DFT (LDA) run on ordered Ba0.5Ca1.5Ge (Pmc2_1, #26) (remark: doubtful: it includes the strain energy of another functional's geometry) finished: enthalpy of formation = -0.64 eV atom⁻¹
DFT-HSE06 run on Ag2HgGeS2Te2 (Fmm2), Sb substituting for Te, 1 in 8 finished: DOS within ~0.4 eV of EF = 0.094 states/eV per atom
DFT-HSE06 run on Sn4SbP2 (R-3m, #166) (remark: doubtful: it includes the strain energy of another functional's geometry) finished: enthalpy of formation = 0.06 eV atom⁻¹
HSE12s run on TaW3SSe7 (Cm) finished: DOS within ~0.4 eV of EF = 0.197 states/eV per atom
HLE17 run on Ga8Sn (I4/mmm), (110) surface, 12.3 Å film finished: work function = 4.78 eV
HISS run on (11-20)-oriented CsLaSTe surface (R3m, #160), 6.7-Å-thick slab finished: ionization potential (IP) = 4.48 eV
DFT (LDA) run on ZnAl2SnN4 (Pm, #6), substitutional Bi on the Sn site, sublattice concentration 1/4 finished: total spin moment ms of the cell = 0.969 μB, highest spin moment of any atom = 0.340 μB
mBJ run on In3GaAl3N7 (Cm) (remark: doubtful) finished: hole conductivity effective mass (directional harmonic mean) = 0.977 m_0
DFT-PBEsol run on Nb2W5C7 (P-6m2, #187), substitutional B on the C site (site 2 of 4), 4.76% B substitution finished: DOS within ~0.4 eV of EF = 0.398 states/eV per atom
DFT-r2SCAN run on RbMn5S8 (C2/m, #12) finished: DOS within ~0.4 eV of EF = 0.530 states/eV per atom, spin polarization near EF = 4.41 %, highest spin moment of any atom = 3.308 μB
DFT-r2SCAN run on B2 PdCu (remark: doubtful: the average over energy may be far from the value at the Fermi level itself, and can even change the other way) finished: DOS within ~0.4 eV of EF = 1.009 states/eV per atom
DFT-HSE06 run on ordered Ba0.5Sr0.5Au2 (Immm, #71) finished: DOS within ~0.2 eV of EF = 0.265 states/eV per atom